Computed values

| Compound | Space group | Method | Formation energy per atom [eV atom⁻¹] | lab value |
|---|---|---|---|---|
| LaNi | Cmcm | r2SCAN+rVV10 | -0.25 | formation enthalpy = -49.6 kJ/mol (298 K, high temperature calorimetry) |
| Pb2V2O11Se2 | P-1 | revPBE | -1.43 | - |